tetragonal ordered CeSb0.8As0.2 [I4/mmm]
functional: r²SCAN+rVV10
cell volume per atom: 32.5 Å^3/atom

rhombohedral GaZr4Se8 [R-3m]
functional: r2SCAN meta-GGA
cell volume per atom: 27.0 Å^3/atom

orthorhombic Li2MgSnS4 [Pmn2_1]
functional: r2SCAN meta-GGA
cell volume per atom: 22.2 Å^3/atom

tetragonal Cs2V5O13 [I4mm]
functional: r²SCAN+U+rVV10
cell volume per atom: 17.0 Å^3/atom

wurtsalt ZnZrN2
functional: r2SCAN meta-GGA
cell volume per atom: 12.3 Å^3/atom

tetragonal Ba4LaIn4Bi5 [P4nc]
functional: r²SCAN+rVV10
cell volume per atom: 35.2 Å^3/atom

triclinic CdZn8Fe3(PO4)8 [P-1]
functional: r²SCAN+U
cell volume per atom: 12.3 Å^3/atom

tetragonal Fe3Co4Si [I4/mmm]
functional: r2SCAN meta-GGA
cell volume per atom: 11.2 Å^3/atom

Y6Tl3O2 [I4/mmm]
functional: r²SCAN+rVV10
cell volume per atom: 24.1 Å^3/atom

monoclinic Ca7Ag16BSe16 [Cm]
functional: r²SCANh
cell volume per atom: 23.2 Å^3/atom

Fe4Ni3 [P-1]
functional: r2SCAN meta-GGA
cell volume per atom: 11.3 Å^3/atom

Mn2FeWO6 [P1]
functional: r²SCAN+U
cell volume per atom: 11.3 Å^3/atom